Calculated properties

We ran transition-state theory on HSE06-D3(BJ)//r2SCAN+rVV10 on HfCl4 adsorbed on a full inhibitor layer of aniline (bound by aniline → aniline*; 3.3 per nm²) on amorphous HfO2 with 6.7 F per nm² (1.19 nm² cell) (remark: not checked against measurements; one patch of a glass that a learned potential made; the slab has a lower form; with estimated vibrations) and found that its Arrhenius activation energy Ea,des for desorption of the intact molecule, T = 250 °C is 0.57 eV, its lg(k_des/s⁻¹), molecular desorption, T = 150 °C is 9.7, its lg(k_des/s⁻¹), molecular desorption, T = 250 °C is 11.0 and its lg(k_des/s⁻¹), molecular desorption, T = 350 °C is 11.9.
When bis(hexafluoroacetylacetonato)copper adsorbed on methyl-functionalized amorphous SiO2 (model of SiOCH) with 2.8 Si-CH3/nm² and 1.4 OH/nm² (2.90 nm² surface unit cell) is calculated with transition-state theory on rev-vdW-DF2//r2SCAN+rVV10 (remark: not checked against measurements; one patch of a glass that a learned potential made; the slab may have a lower form), the Arrhenius activation energy Ea,des for desorption of the intact molecule, T = 250 °C is 0.88 eV, the lg(k_des/s⁻¹), molecular desorption, T = 150 °C is 8.3, the lg(k_des/s⁻¹), molecular desorption, T = 250 °C is 10.3, the lg(k_des/s⁻¹), molecular desorption, T = 350 °C is 11.7 and the lg(k_des/s⁻¹), molecular desorption, T = 450 °C is 12.6.
We ran rev-vdW-DF2//r2SCAN+rVV10 on (1-ethyl-1,4-cyclohexadiene)(ethylbenzene)ruthenium adsorbed on a full inhibitor layer of butanethiol (bound by BuSH → C4H9S* + ½ H2; 6.1 per nm²) on clean Cu(111) surface (1.48 nm² surface unit cell) (remark: not checked against measurements) and found that its non-dissociative adsorption energy (negative if bound) is -0.56 eV.
When triisobutylaluminium adsorbed on a full inhibitor layer of aniline (bound by aniline → C6H6N* + ½ H2; 1.9 per nm²), less one molecule per cell, on clean Ru(0001) surface (1.57 nm² surface unit cell) is calculated with optB88-vdW//r2SCAN+rVV10 (remark: not checked against measurements), the non-dissociative adsorption energy (negative if bound) is -2.07 eV.
When the reaction Mo(CO)6 → Mo(CO)5* + CO* at a full inhibitor layer of methanesulfonic acid (bound by MeSO3H → CH3SO3* + ½ H2; 5.6 per nm²), less one molecule per cell, on pristine (100) surface of TiN (A = 1.78 nm², P = 10 Pa) is calculated with transition-state theory on r2SCAN+rVV10 (remark: not checked against measurements; a surface atom is drawn up, over an unknown barrier; from a constrained structure, not a true saddle; its electronic state is in doubt; the final products' energy is unknown; with estimated vibrations), the common logarithm of the net per-site reaction rate in s⁻¹ at 150 °C, competition from other reactions ignored is -40.7, the common logarithm of the net per-site reaction rate in s⁻¹ at 250 °C, competition from other reactions ignored is -33.3 and the common logarithm of the net per-site reaction rate in s⁻¹ at 350 °C, competition from other reactions ignored is -28.3.
We ran transition-state theory on optB88-vdW//r2SCAN+rVV10 on MoCl5 adsorbed on a full inhibitor layer of aniline (bound by aniline → C6H6N* + ½ H2; 2.7 per nm²) on bare W(110) (1.48 nm² cell) (remark: not checked against measurements; the inhibitors move aside, over an unknown barrier; with estimated vibrations) and found that its Arrhenius activation energy Ea,des for desorption of the intact molecule, T = 400 °C is 3.78 eV, its lg(k_des/s⁻¹), molecular desorption, T = 250 °C is -17.7, its lg(k_des/s⁻¹), molecular desorption, T = 400 °C is -9.6 and its lg(k_des/s⁻¹), molecular desorption, T = 550 °C is -4.5.